Simulation summary

* YScInN₃ in P3m1, neutral Y antisite on the Sc site, relative to the pure elements, supercell of 24 atoms: PET-OMat-S (machine-learned potential) ΔEf 0.3 eV
* rhombohedral CrCl₃, neutral Cl-site vacancy, 32-site supercell, μ_Cl at the Cl-rich limit: rev-vdW-DF2 ΔEf 2.8 eV
* Ge₅SiN₈ in Pm, neutral N-site vacancy (site 7 of 8), relative to the pure elements, supercell of 28 atoms: DFT (PBEsol) ΔEf 2.6 eV
* GaAlO3 in R-3, neutral Al-on-Ga antisite, 40-atom cell, from the pure elements: DFT (PBEsol) ΔEf -2.9 eV
* TaWS₂Se₂ in P6̄m2, neutral Se-site vacancy, relative to the pure elements, supercell of 24 atoms: PBE+D3(BJ) ΔEf 2.5 eV
* ScAlN₂ in Pmmm, neutral N-site vacancy (next to 2 Al and 4 Sc), +1.6% equibiaxial strain in (100) ∥ cubic {110}, supercell size: 64 atoms, pure elemental reservoirs: r2SCAN+D3(BJ) (remark: doubtful: it includes the strain energy of another functional's geometry) ΔEf 4.2 eV
* Na₂CdSn in P6₃/mmc, neutral Na-site vacancy, relative to the pure elements, supercell of 32 atoms: DFT (PBE) (remark: doubtful: it includes the strain energy of another functional's geometry) ΔEf 0.4 eV
* NbMoSe4 in Cm, neutral Nb-on-Mo antisite, 36-atom cell, from the pure elements: MACE-MPA-0 (machine-learned potential) (remark: doubtful: it includes the strain energy of another functional's geometry) ΔEf -0.6 eV
* Ge₁₃Si₃ in Cm, neutral Li at an interstitial site, 32-site supercell, μ_Ge at the Ge-rich limit: DFT-LDA (remark: doubtful: it includes the strain energy of another functional's geometry) ΔEf -0.3 eV
* TeSe in C2, neutral O at an interstitial site, 36-site supercell, μ_Se at the Se-rich limit: r2SCAN meta-GGA (remark: doubtful: it includes the strain energy of another functional's geometry) ΔEf -0.5 eV
* Cd₂HfZrO₆ in R3, neutral Cd-site vacancy (site 1 of 2), relative to the pure elements, supercell of 30 atoms: SevenNet-l3i5 (machine-learned potential) ΔEf 4.2 eV
* GaBP₂ in R3m, neutral Ga antisite on the B site, relative to the pure elements, supercell of 28 atoms: SevenNet-l3i5+D3(BJ) (machine-learned potential) ΔEf -1.1 eV
* WC-type NbN, neutral O at an interstitial site, biaxially strained by -0.5% in the (0001) plane, supercell of 36 atoms, niobium-rich: SevenNet-l3i5 (machine-learned potential) ΔEf 1.4 eV
* BaAl₄ in I4/mmm, neutral Ba-site vacancy, biaxially strained by +1.5% in the (001) plane, supercell of 25 atoms, aluminum-rich: DFT-LDA ΔEf 2.1 eV
* SnGe4SeTe4 in Cm, neutral Sn-on-Ge antisite (site 1 of 4), 30-atom cell, from the pure elements: r2SCAN meta-GGA (remark: doubtful: it includes the strain energy of another functional's geometry) ΔEf -0.4 eV
* InGaAl₂O₆ in R3, neutral In antisite on the Al site (site 2 of 2), relative to the pure elements, supercell of 40 atoms: PBEsol+D3(BJ) (remark: doubtful: it includes the strain energy of another functional's geometry) ΔEf 4.1 eV
* PbGe in F4̄3m, neutral Pb-site vacancy, 32-site supercell, μ_Pb at the Pb-rich limit: RPBE (remark: doubtful: it includes the strain energy of another functional's geometry) ΔEf 0.9 eV
* zinc-blende SiGe in F-43m, neutral Ge vacancy, 32-atom cell, Ge-rich: DFT (PBE) (remark: doubtful: it includes the strain energy of another functional's geometry) ΔEf 3.4 eV
* spinel ZnIn2O4 in Fd-3m, neutral Zn-on-In antisite, 28-atom cell, from the pure elements: DFT (PBE) ΔEf 2.1 eV
* GaAlNAs in P3m1, neutral Ga vacancy, 36-atom cell, from the pure elements: DFT-LDA (remark: doubtful: it includes the strain energy of another functional's geometry) ΔEf -0.1 eV
* GaAl₃As₂SbP in Pm, neutral As interstitial, relative to the pure elements, supercell of 32 atoms: MACE-MPA-0 (machine-learned potential) ΔEf 2.3 eV
* In₂Al₃As₅ in C2, neutral As-site vacancy (site 3 of 3), relative to the pure elements, supercell of 40 atoms: r2SCAN meta-GGA (remark: doubtful: it includes the strain energy of another functional's geometry) ΔEf 4.2 eV
* CaPd₃O₄ in Pm3̄n, neutral O-site vacancy, relative to the pure elements, supercell of 32 atoms: SevenNet-l3i5 (machine-learned potential) ΔEf 2.2 eV
* TiMoTe₄ in P6̄m2, neutral Te antisite on the Mo site, relative to the pure elements, supercell of 24 atoms: rev-vdW-DF2 ΔEf 2.8 eV